Computed values

- orthorhombic SiSe2 in Ibam: DFT-HSE06 calculated energy band gap 2.4 eV [observed: SiSe2 (phase not stated): band gap = 2.4 eV]